First-principles data

When löllingite (As2Fe) (at 300 K) is calculated with r2SCAN, the median heat-carrier MFP is 50 nm, the median speed of heat-carrying phonons is 2.9 km s⁻¹ and the median heat-carrier lifetime is 18 ps.

We ran r2SCAN+rVV10 on herzenbergite (SSn) (at 300 K) and found that its median heat-carrier MFP is 13 nm, its median speed of heat-carrying phonons is 1.5 km s⁻¹ and its median heat-carrier lifetime is 8.9 ps.